DFT results

- B at a subsurface interstitial site of the Al/Sc-terminated Al3Sc(111) surface, 1.1 B atoms/nm², most stable site up to 2.15 Å deep: BEEF-vdW on rescaled rev-vdW-DF2 geometries (remark: the same calculation in rev-vdW-DF2 missed its lab check on pure metals; a host atom moved far off its site) B absorption energy E_abs referenced to gas-phase BH3 − 3/2 H2 (negative values are exothermic) -0.24 eV, energy referenced to boron adsorbed on the surface -0.04 eV
- H at a subsurface interstitial site of the Al/Rh-terminated RhAl(110) surface, 1.3 H atoms/nm², most stable site up to 2.15 Å deep: rev-vdW-DF2 (remark: this method missed its lab check on pure metals) dissolution energy of hydrogen (reference: 0.5 H2 gas, negative means exothermic) 0.71 eV, energy referenced to hydrogen adsorbed on the surface 1.16 eV
- interstitial C in the Rh(111) subsurface, 1.8 C atoms/nm², most stable site 2.15 to 4.3 Å deep: RPBE on rescaled rev-vdW-DF2 geometries (remark: the same calculation in rev-vdW-DF2 missed its lab check on pure metals) C incorporation energy referenced to gaseous CH4 minus 2 H2 (negative means exothermic) 2.34 eV, energy referenced to carbon adsorbed on the surface 0.67 eV
- P absorbed interstitially just under the Si-terminated CoSi2(111) surface, 2.0 P atoms/nm², most stable site 2.58 to 5.16 Å deep: rev-vdW-DF2 (remark: this method missed its lab check on pure metals; the thin clean slab is slightly more stable with its upper planes slid; metastable, as a structure with a displaced host atom lies over 1 eV lower) P absorption energy E_abs referenced to gas-phase PH3 − 3/2 H2 (negative values are exothermic) 2.54 eV, energy referenced to phosphorus adsorbed on the surface 3.17 eV